First-principles data

formula & space group & case & method & remark & surface formation energy [J/m2] & experimental value \\
\hline
LaNi$_2$P$_2$ & I4/mmm & (100) surface, 7.9 Å film & r2SCAN+rVV10 & doubtful: it includes the strain energy of another functional's geometry & 1.47 & - \\
MnPd$_2$Li & Fm-3m & (110) surface, 4.3 Å film & PBEsol & - & 1.42 & - \\
MgZnSe2 & P3m1 & (11-20) surface, 8.2 Å film & PBEsol & - & 0.39 & - \\
Fe$_3$CoB$_2$ & Fmm2 & (110) surface, 3.6 Å film & CHGNet 0.3.0 (machine-learned potential) & - & 1.56 & - \\
YNiAl & P-62m & (10-10) surface, 18.1 Å film & r2SCAN & doubtful: it includes the strain energy of another functional's geometry & 1.60 & - \\
MnP-type ZrTe & - & (001) surface, 3.5 Å film & LDA & doubtful: it includes the strain energy of another functional's geometry & 1.39 & - \\
hcp Co & P63/mmc & (0001) surface, 10.1 Å film & EAM (force field) & - & 2.31 & Co (β (HCP), P63/mmc): mean surface energy 2.1 J/m² \\
Mg$_4$InSb & R-3m & (11-20) surface, 9.5 Å film & MACE-MPA-0 (machine-learned potential) & - & 0.48 & - \\
In$_2$AlSb$_3$ & P3m1 & (11-20) surface, 9.0 Å film & LDA & - & 0.55 & - \\
RuNiAl$_2$ & P4/mmm & (110) surface, 6.3 Å film & LDA & doubtful: it includes the strain energy of another functional's geometry & 2.29 & - \\
Ge$_3$Si$_2$C$_3$ & P3m1 & (11-20) surface, 8.2 Å film & SevenNet-l3i5 (machine-learned potential) & - & 0.63 & - \\
δ′-NbN & P63/mmc & (10-10) surface, 12.9 Å film & PBE & - & 2.24 & - \\